| Compound | Space group | Case | Method | Remark | Surface energy [J/m2] |
|---|---|---|---|---|---|
| Cl6CsI | No. 166 | (11-20) surface plane, 10.0 Å slab | r²SCAN+SOC | doubtful: it includes the strain energy of another functional's geometry | 0.0 |
| cadmium mercury zinc telluride CdHg2Zn2Te5 | No. 119 | (1 0 0) surface plane, 8.9 Å slab | DFT-HSE06 | - | 0.2 |
| Mn-Fe-Co compound Mn3Fe2Co | No. 35 | (0 1 0) surface plane, 3.9 Å slab | DFT-PBEsol | doubtful | 2.7 |
| ordered Sc0.8Ga0.2N | No. 71 | (0 1 0) surface plane, 6.7 Å slab | DFT-HSE06 | doubtful: it includes the strain energy of another functional's geometry | 1.2 |
| Al2InP2Sb | No. 44 | (1 0 0) surface plane, 12.3 Å slab | DFT-HSE06 | - | 0.6 |
| Au3Sn4 | C2/m | (100) surface, 7.5 Å film | vdW-DF3-opt2 | doubtful: it includes the strain energy of another functional's geometry | 0.9 |
| TiPd | P4/mmm | (110) surface, 15.8 Å film | DFT-HSE06 | doubtful: it includes the strain energy of another functional's geometry | 2.0 |
| Ba2AuN | R3m | (11-20) surface, 7.9 Å film | HISS | doubtful: it includes the strain energy of another functional's geometry | 0.3 |
| Al-Cu compound AlCu | No. 11 | (0 1 0) surface plane, 11.9 Å slab | DFT-HSE06 | doubtful: it includes the strain energy of another functional's geometry | 1.3 |
| Sc-Ti-In compound Sc4TiIn5 | No. 123 | (1 1 0) surface plane, 6.6 Å slab | PET-OMat-S (machine-learned potential) | - | 0.9 |
| Ba2CaAu | R3m | (11-20) surface, 8.9 Å film | SOGGA | doubtful: it includes the strain energy of another functional's geometry | 0.4 |
| cesium thallium manganese chloride Cs2TlMnCl6 | No. 225 | (1 1 0) surface plane, 7.5 Å slab | DFT-r2SCAN | - | 0.2 |